Simulation summary

HSE06 on r²SCAN geometries predicts that an O atom (bonded to 1 In, 1 Ga and 2 Zn; to 2 In, 1 Ga and 1 Zn without the defect; 3.87 Å from the defect) at interstitial H (charge +1; as a hydroxyl; nearest metals Zn at 2.4 Å, Zn at 2.5 Å, Zn at 2.6 Å, Ga at 2.6 Å and In at 2.6 Å) in a-InGaZnO₄ (cooling rate 270 K/ps) (remark: such values missed their lab check; a learned potential made the glass; the sign means little, as η is near 1) has an electric quadrupole coupling constant C_Q of the O-17 nucleus of -2.72 MHz.